DFT-PBEsol run on hexagonal CaAcIn [P63/mmc, #194] finished: volume = 33.4 Å³/atom
DFT-HSE06 run on Al2GeO5 [Cmcm] finished: theoretical least direct gap = 6.02 eV
r²SCAN+rVV10 run on cubic Ti3TaN [Pm-3m, #221] finished: density = 7.84 g/cm³, energy above competing phases = 78 meV/atom, cohesive energy = 6.40 eV/atom, states at Fermi level = 0.51 per eV per atom
DFT-r2SCAN run on hexagonal V3GeC2 [P63/mmc, #194] finished: formation energy = -0.54 eV/atom
DFT-r2SCAN run on triclinic Ho8Pd20Ga42H [P1, #1], without spin polarization finished: volume = 16.6 Å³/atom
DFT-r2SCAN run on orthorhombic NiAuIn [Imma, #74], (011) facet (remark: on (011), next to Au and Ni) finished: energy of H2's fragments side by side in r2SCAN = -0.89 eV
DFT-r2SCAN run on trigonal Fe2Si (diiron silicide) [P-3m1, #164], (0001) facet finished: work function = 4.11 eV
r²SCAN+rVV10 run on chalcopyrite silver gallium telluride, (110) facet finished: semilocal electron affinity = 4.35 eV, semilocal ionisation energy = 5.13 eV
DFT-r2SCAN run on tetragonal ScPd2Zn [I4/mmm, #139] finished: shear modulus = 52 GPa, Young's modulus = 139 GPa
DFT-HSE06 run on Li2HfN2 [P-3m1] finished: theoretical band gap = 2.94 eV
DFT-HSE06 run on alpha-titanium(III) oxide finished: theoretical least direct gap = 0.51 eV
DFT-r2SCAN run on hexagonal TbRh3B2 [P6/mmm, #191] finished: formation energy = -0.79 eV/atom
r²SCAN+rVV10 run on tetragonal La2Bi [I4/mmm, #139] finished: largest atomic moment = 0.24 μB, magnetisation = 0.11 T, size of the spin polarisation at Fermi level = 15 %, lead of parallel spins over the best other order = 5 meV per magnetic atom
DFT-r2SCAN run on orthorhombic KAgZrS3 [Cmcm, #63] finished: electronic permittivity by r2SCAN = 6.90
a hydrogen-like model (on r²SCAN+rVV10's band mass) run on rhombohedral CdGa4Sb4S [R3m, #160], aluminum in an interstitial position (remark: a hydrogen-like estimate) finished: defect's donor level, below the conduction-band bottom = 0.01 eV, defect's deepest level, from the nearer band edge = 0.01 eV
DFT-r2SCAN run on SrLaNiRuO6 [Pc] finished: density = 6.62 g/cm³, energy above competing phases = -26 meV/atom, cohesive energy = 5.69 eV/atom